DFT results

TiSiO₄ (titanium orthosilicate) in Cmmm, No. 65 by PBEsol -> hole conductivity effective mass (directional harmonic mean) 1.777 m_0, isotropic shear modulus μ (Hill approximation) 149.7 GPa, isotropic Young's modulus in the Voigt–Reuss–Hill (VRH) scheme 375.9 GPa, Poisson's ratio ν_H in the Hill approximation 0.256, longitudinal sound velocity v_l (polycrystalline) 10.36 km/s
PbH₃BrClF in Pnma, No. 62 by r2SCAN+rVV10 -> hole conductivity effective mass (directional harmonic mean) 2.514 m_0
Cu2ZnSiS4 in Pc, -1.5% uniaxial strain along [100] by r²SCAN -> hole conductivity effective mass (directional harmonic mean) 0.869 m_0, energy relative to the unstrained structure 2.023 meV atom⁻¹, uniaxial stress (tension positive) -2.360 GPa
Ga₅In₃Se₅S₃ in P3m1, No. 156, at a pressure of 0.5 GPa by rev-vdW-DF2 -> hole conductivity effective mass (directional harmonic mean) 0.203 m_0
C₃H₆N₈ in P-1, No. 2, at a pressure of 2 GPa by r2SCAN+D3(BJ)-ATM (remark: doubtful) -> hole conductivity effective mass (directional harmonic mean) 3.220 m_0
cesium rubidium manganese fluoride CsRbMnF₅ in Pmmm, No. 47 by r²SCAN (remark: doubtful) -> hole conductivity effective mass (directional harmonic mean) 1.614 m_0
Hf₂N₂Se in P6₃/mmc, No. 194, under biaxial strain of +1.6% in the (0001) plane by mBJ -> hole conductivity effective mass (directional harmonic mean) 0.486 m_0
GaSiSbN₄ in R3, No. 146 by TM (remark: doubtful: the cell isn't fully relaxed) -> hole conductivity effective mass (directional harmonic mean) 1.506 m_0
Sr2CN2H2 in P-3m1 by PBEsol -> hole conductivity effective mass (directional harmonic mean) 1.318 m_0
TiSi₃O₈ in P2/m, No. 10 by r²SCAN -> hole conductivity effective mass (directional harmonic mean) 1.554 m_0
ruthenium bismuth bromide RuBi₄Br₂ in I4/m, No. 87, under biaxial strain of +3% in the (110) plane by rev-vdW-DF2 (remark: doubtful: the cells may differ in a second way, such as a distortion that only some of them made, so their differences needn't come from the stated change) -> hole conductivity effective mass (directional harmonic mean) 2.890 m_0, energy relative to the unstrained structure 5.612 meV atom⁻¹, mean in-plane stress σ_∥ (positive = tensile) 1.106 GPa
C18H16Cl2N4Pd in P-1, at 1 GPa by rVV10 (remark: doubtful) -> hole conductivity effective mass (directional harmonic mean) 4.518 m_0
gallium lutetium oxide GaLuO₃ in P2/m, No. 10 by AM05 (remark: doubtful) -> hole conductivity effective mass (directional harmonic mean) 2.337 m_0
ZnAuAgSiSe₄ in I-4, No. 82 by r²SCAN (remark: doubtful) -> hole conductivity effective mass (directional harmonic mean) 0.189 m_0
LiCu2InTiSe4 in P-42m by r²SCAN (remark: doubtful) -> hole conductivity effective mass (directional harmonic mean) 0.844 m_0
C₂₃H₁₂F₃NO₆S₄ in P-1, No. 2 by LDA -> hole conductivity effective mass (directional harmonic mean) 5.084 m_0
RhSrO₆Br in P312, No. 149 by r²SCAN -> hole conductivity effective mass (directional harmonic mean) 1.956 m_0
Zn₈S₅Se₂Te in P3m1, No. 156 by AM05 (remark: doubtful: the gap is so narrow that the bands may be inverted) -> hole conductivity effective mass (directional harmonic mean) 0.274 m_0
lithium silver tantalum selenide LiAg₂TaSe₄ in I-4, No. 82 by SG4 -> hole conductivity effective mass (directional harmonic mean) 0.791 m_0
Pb₅Se₂S₂Te in Immm, No. 71 by r²SCAN -> hole conductivity effective mass (directional harmonic mean) 0.129 m_0
InAlB2N4 in I-42m by v2-sregTM (remark: doubtful) -> hole conductivity effective mass (directional harmonic mean) 0.622 m_0
MgBe2Zn2S5 in R3m, -2% biaxial strain in the (10-10) plane by PBEsol -> hole conductivity effective mass (directional harmonic mean) 0.522 m_0, energy relative to the unstrained structure 7.062 meV atom⁻¹, mean in-plane stress σ_∥ (positive = tensile) -3.122 GPa
gamma-TeO2 in P212121, +6.75% shear strain between [010] and [100] by TM -> hole conductivity effective mass (directional harmonic mean) 3.402 m_0
Mg2LaTaO6 in R-3 by PBEsol (remark: doubtful) -> hole conductivity effective mass (directional harmonic mean) 1.676 m_0